| crystal | system | theory | remark | segregation energy from its most stable site in bulk Cu (negative if bound) (most stable site) [eV] |
|---|---|---|---|---|
| S at the Σ3 (111)[1-10] symmetric tilt grain boundary (coherent twin) in fcc Cu | 1.51 solute atoms per nm² | PBEsol | the same calculation in r2SCAN missed its lab check; the solute's site lies off the boundary plane | -0.02 |